Calculated properties

Ba2Pd2TeSe (space group C2/m)
functional: GAM
BaPdTe–BaPdSe mixing energy (P63/mmc endmembers as reference): 6.269 meV atom⁻¹